Simulation summary

Q: What does DFT (r2SCAN) give for a Te atom occupying a Se lattice site in a sheet of ordered NiSe0.5S1.5 (1 of 6 replaced) (remark: doubtful)?
A: The E_vac − E_CBM is 5.13 eV.

Task: estimate the DFT (r2SCAN) result for an Au atom occupying an Al lattice site (next to 10 Al and 2 Mo) in MoAl5 (C2/c, #15) (1 of 30 replaced).
Answer: cell length a 8.481 Å, b-axis lattice constant 4.905 Å, length of lattice vector c 9.234 Å, average distance from the dopant site to its 12 nearest neighbors 2.787 Å and relative change in volume per atom 0.364 %

Q: What does AM05 give for the (110) surface of VCu2 (I4/mmm, #139) (d_slab = 8.8 Å)?
A: The workfunction is 3.95 eV.

Q: What does DFT (PBEsol) give for a Bi atom occupying a Mo lattice site (site 1 of 2) in beta-magnesium molybdate (1 of 4 replaced)?
A: The total magnetic moment per cell is 1 Bohr magnetons and the highest spin moment of any atom is 0.338 Bohr magnetons.

Task: estimate the SevenNet-0+D3(BJ) (machine-learned potential) result for Cs2LiAlH6 (Fm-3m, #225).
Answer: bulk modulus B 27 GPa

Q: What does optB88-vdW give for an atomically thin sheet of ordered W0.5Mo0.5S0.5Se1.5 (remark: doubtful)?
A: The E_vac − E_CBM is 4.15 eV.

Task: estimate the DFT (r2SCAN) result for Zr substituting for Nb in NbVO5 (Pnma) (1 in 4).
Answer: substitution energy 0.43 eV

Task: estimate the DFT (r2SCAN) result for the (001) surface of TlTaF6 (Fm-3m, #225) (d_slab = 9.4 Å).
Answer: E_surf 0.05 J m⁻²

Task: estimate the DFT (PBEsol) result for Si substituting for Sn in Cu2SnTe3 (Cm) (1 in 5).
Answer: DOS within ~0.4 eV of EF 0.212 states/eV per atom

Q: What does HISS give for the (10-10) surface of RuRh3 (P63/mmc) (9.3 Å film)?
A: The workfunction is 4.98 eV.

Q: What does SG4 give for the (10-10) surface of Mo2CoNi2Si4 (P-3m1, #164) (d_slab = 13.0 Å) (remark: doubtful: it includes the strain energy of another functional's geometry)?
A: The E_surf is 2.09 J m⁻².

Task: estimate the DFT (r2SCAN) result for Zr2Ti4CrN7 (I4/mmm, #139) (remark: not the ground state).
Answer: DOS within ~0.4 eV of EF 0.404 states/eV per atom, DOS spin polarization near EF -0.34 %, GH 171.7 GPa, E_Hill 420.7 GPa, C11 478.4 GPa and C12 172.4 GPa

Q: What does DFT (r2SCAN) give for a Sb atom occupying a Ga lattice site in Ta2GaC MAX phase (P6_3/mmc, #194) (1 of 8 replaced)?
A: The DOS within ~0.4 eV of EF is 0.371 states/eV per atom.

Task: estimate the PET-OMat-S (machine-learned potential) result for a Hf atom occupying a Cu lattice site in SrCuO2 (Cmcm, #63) (1 of 8 replaced).
Answer: substitution energy -5.58 eV

Task: estimate the HISS result for Mg2HfCu9 (R-3m, #166).
Answer: DOS within ~0.4 eV of EF 0.384 states/eV per atom

Q: What does hybrid DFT (HSE06) give for P substituting for S (site 2 of 4) in a sheet of TaMo3S4Se4 (1 in 12)?
A: The substitution energy is 1.77 eV.

Q: What does DFT (PBEsol) give for the (100) surface of PtAu3In2 (C2/m, #12) (d_slab = 19.0 Å)?
A: The E_surf is 1.07 J m⁻².

Task: estimate the DFT (PBEsol) result for WAu4 (I4/m, #87).
Answer: formation enthalpy 0.37 eV atom⁻¹

Q: What does DD-RSH-CAM give for lead titanate (PbTiO3) (P2_1/m, #11)?
A: The theoretical widest band gap in the vicinity of the Fermi level is 4.772 eV and the theoretical E_LUMO − E_HOMO is 4.772 eV.

Task: estimate the r2SCAN+rVV10 result for the (100) surface of Rh3Pd (I4/mmm, #139) (d_slab = 3.8 Å).
Answer: workfunction 5.17 eV

Task: estimate the r2SCAN+rVV10 result for a sheet of SnHfSe3 (P21/m) (2 layers).
Answer: E_vac − E_CBM 4.80 eV

Task: estimate the AM05 result for a (111) film of NbW (about 7 Å thick).
Answer: theoretical E_gap 0.00 eV

Q: What does WC give for BaSrLaTaO6 (Cm, #8)?
A: The effective mass of electrons is 0.85 mₑ.

Task: estimate the DFT (PBEsol) result for a Bi atom occupying a Sb lattice site in double perovskite Ba2YSbO6 (1 of 4 replaced).
Answer: substitution energy 2.63 eV

Task: estimate the DFT-LDA result for Bi substituting for Si (site 3 of 5) in 15R-SiC (R3m) (1 in 20) (remark: doubtful: it includes the strain energy of another functional's geometry).
Answer: substitution energy 6.42 eV

Task: estimate the DFT-LDA result for the (100) surface of Ti5In2Bi (I4/mmm) (6.3 Å film).
Answer: DOS within ~0.2 eV of EF 1.369 states/eV per atom

Q: What does DD-RSH-CAM give for a neutral Te vacancy (next to 2 Ca, 3 Sn and 1 Sr) in SrCaSn2Te4 (P2/m) (32-atom cell)?
A: The theoretical widest band gap in the vicinity of the Fermi level is 1.180 eV and the theoretical E_LUMO − E_HOMO is 1.180 eV.

Q: What does rev-vdW-DF2 give for a Cd atom occupying an In lattice site (site 1 of 2) in In2Al4N5As (P3m1, #156) (1 of 6 replaced) (remark: doubtful: it includes the strain energy of another functional's geometry)?
A: The substitution energy is 0.29 eV.

Task: estimate the hybrid DFT (HSE06) result for the (100) surface of Hf3NbCN2 (I4mm, #107) (d_slab = 11.2 Å).
Answer: workfunction 2.97 eV

Q: What does r2SCAN+rVV10 give for ordered Zn0.125Cd0.875S0.25Se0.5Te0.25 (Imm2, #44) (remark: doubtful: it includes the strain energy of another functional's geometry)?
A: The ΔE_mix vs. Amm2 Cd4SSe2Te and Amm2 Zn4SSe2Te is 22.41 meV/atom.

Task: estimate the PBEsol+DMFT result for Mn2Fe4PdPtCo4 (C2/m, #12).
Answer: largest long-lived d-shell local moment in the paramagnetic state 3.719 Bohr magnetons and largest equal-time local magnetic moment of any d shell 3.842 Bohr magnetons

Q: What does DFT (PBEsol) give for the (110) surface of ordered In0.5Ga0.5As0.5Sb0.5 (P4mm, #99) (d_slab = 8.1 Å)?
A: The workfunction is 4.14 eV.